DFT results

| Formula | Space group | experiment | Functional | Result |
|---|---|---|---|---|
| tetragonal CaHgSb$_2$ | P4/nmm, #129 | - | r²SCAN | total magnetic moment per atom 0.0 μB per atom |
| rhombohedral LaPaS$_4$ | R$\bar{3}$m, #166 | - | HSE06 | calculated VBM–CBM gap 2.7 eV |
| tetragonal Na$_2$La$_2$Ti$_3$O$_{10}$ | I4/mmm, #139 | band gap = 3.5 eV (powder) | HSE06 | calculated VBM–CBM gap 3.7 eV |
| orthorhombic Cs$_2$Mn$_2$CrSe$_4$ | Ibam, #72 | - | HSE06 | volume 31 Å^3/atom |
| half-Heusler LiCdP | F-43m | - | r²SCAN | formation enthalpy -0.6 eV per atom |
| Fe2IBr3 | P1 | - | PBE+U | ρ 4.03 g cm⁻³ |
| Cr3VN4 | P-6m2 | - | PBE | incompressibility 350 GPa |
| K2AgPdF6 | I4/m | - | r²SCAN | max. atomic moment 0.77 Bohr magnetons; saturation magnetisation μ_0M_s 0.07 T; spin polarization ratio at the Fermi energy (absolute value) 100 %; energy of the lowest non-ferromagnetic order relative to the ferromagnetic state 8 meV per magnetic atom |
| cubic Na$_2$Ca$_2$(O$_2$)$_3$ | I2$_1$3, #199 | - | r²SCAN | total magnetic moment per atom 0.0 μB per atom |
| NbSn13 | Amm2 | - | r²SCAN | ρ 7.10 g cm⁻³; formation energy with respect to competing phases 129 meV atom⁻¹; atomization energy per atom 3.38 eV per atom; density of states at the Fermi energy 0.42 per eV per atom |
| A15 W$_3$Si | - | - | PBE | formation enthalpy -0.1 eV per atom |
| rhombohedral Bi$_2$Se$_3$ | R$\bar{3}$m, #166 | band gap = 0.27 eV (tetradymite, 298 K) | HSE06 | calculated E$_g$^dir 0.88 eV |
| LiSrP | P63/mmc | - | LAK | ρ 3.10 g cm⁻³; formation energy with respect to competing phases -65 meV atom⁻¹ |
| K2Mn3S4 | C222 | - | PBEsol | size of the bipolar splitting 0.18 eV |
| monoclinic Mn$_2$F$_5$ | C2/c, #15 | Mn2F5 (phase not stated): density = 3.93 g/cm³ (powder, X-ray density from the cell, X-ray diffraction) | r²SCAN | ρ 3.69 g cm⁻³; formation energy with respect to competing phases -8 meV atom⁻¹; atomization energy per atom 4.42 eV per atom |
| I3Br2Cl | Cmcm | - | r2SCAN+rVV10 | volume 36 Å^3/atom |
| orthorhombic MgFeGe | Pnma, #62 | - | r²SCAN | max. atomic moment 2.73 Bohr magnetons; saturation magnetisation μ_0M_s 0.00 T; spin polarization ratio at the Fermi energy (absolute value) 0.0 %; energy of the lowest non-ferromagnetic order relative to the ferromagnetic state -132.8 meV per magnetic atom |
| rhombohedral ordered Sr$_2$NI$_{0.5}$Br$_{0.5}$ | R$\bar{3}$m, #166 | - | r2SCAN+rVV10 | ρ 4.79 g cm⁻³; formation energy with respect to competing phases 1 meV atom⁻¹; atomization energy per atom 3.99 eV per atom |
| triclinic Li$_8$O(BO$_3$)$_2$ | P$\bar{1}$, #2 | - | r²SCAN | volume 8 Å^3/atom |
| Pb2ZnWO6 | R3 | - | r2SCANh | calculated VBM–CBM gap 3.6 eV |
| tetragonal La$_2$Au$_2$Bi | P4/mbm, #127 | - | PBE | total magnetic moment per atom 0.0 μB per atom |
| tetragonal CsSiBS$_4$ | I$\bar{4}$, #82 | - | r²SCAN | ρ 2.68 g cm⁻³; formation energy with respect to competing phases -4 meV atom⁻¹; atomization energy per atom 4.30 eV per atom |
| RhAl3 | P63/mmc | - | r²SCAN | volume 15 Å^3/atom |
| orthorhombic Cs$_2$NiSb$_2$ | Pmma, #51 | - | HSE06 | calculated VBM–CBM gap 1.3 eV |